## InV2C in #194
r²SCAN results
shear modulus μ: 113 GPa
E: 276 GPa
Poisson's coefficient ν: 0.22
crystal density: 7.17 g/cm^3
bulk modulus under hydrostatic loading: 166 GPa
Ranganathan–Ostoja-Starzewski anisotropy index: 0.02